Computed values

symmetric Σ7 (321)[-111] tilt grain boundary in NiAl (CsCl structure) decorated with Co on Ni sites, with 1.09 solute atoms per square nanometre | LDA + Landauer transport (remark: the same calculation in r2SCAN missed its lab check on pure metals' clean boundaries; what a magnetic solute adds depends strongly on the functional; the functionals differ on the solute's moment; may not be converged; its magnetic state is unsure) | RA_doped − RA_clean 0.061 fΩ m² | RA product 0.755 fΩ m² | mean electron reflectivity 44.2 % | areal Landauer conductance 0.5858 ×10¹⁵ S/m²
Ta at the Σ5 (210)[001] symmetric tilt grain boundary in bcc W, substitutional at W site, 1.11 solute atoms/nm² | PBEsol + Landauer transport (remark: the same calculation in r2SCAN missed its lab check on pure metals' clean boundaries; may not be converged) | RA_doped − RA_clean -0.020 fΩ m² | RA product 1.31 fΩ m² | mean electron reflectivity 55.1 % | areal Landauer conductance 0.4193 ×10¹⁵ S/m²
fcc Rh Σ3(111)[1-10] symmetric tilt GB (coherent twin) with Ta solute, substitutional at Rh site, 5.33 solute atoms/nm² | r²SCAN + Landauer transport (remark: this method missed its lab check on pure metals' clean boundaries; may not be converged) | RA_doped − RA_clean 0.263 fΩ m² | RA product 0.337 fΩ m² | mean electron reflectivity 42.7 % | areal Landauer conductance 1.268 ×10¹⁵ S/m²
Mn at the symmetric (11-24)[1-100] tilt GB in Ru (hcp), substitutional at Ru site, 1.55 solute atoms/nm² | LDA + Landauer transport (remark: the same calculation in r2SCAN missed its lab check on pure metals' clean boundaries; what a magnetic solute adds depends strongly on the functional; may not be converged) | RA_doped − RA_clean -0.034 fΩ m² | RA product 0.701 fΩ m² | mean electron reflectivity 55.2 % | areal Landauer conductance 0.7884 ×10¹⁵ S/m²